{"compound": "MgFeCrO4", "space_group": "Imma, orthorhombic", "method": "r²SCAN+U", "electron mass (along a) [m_e]": 0.90, "electron mass (along b) [m_e]": 16, "electron mass (along c) [m_e]": 38}
{"compound": "double perovskite Sr2NiReO6", "method": "r²SCAN+U", "width of hyperbolic range [eV]": 0.12, "mean interband ε2 from 800 to 2500 nm": 0.24}
{"compound": "Ba2AmSnO6", "space_group": "Fm-3m, cubic", "method": "r2SCAN", "mean electron effective mass [m_e]": 1.40}
{"compound": "In2Hf3S6", "space_group": "C2/m", "method": "r2SCAN", "resistivity times mean free path along worst axis [×10⁻¹⁶ Ω m²]": 177}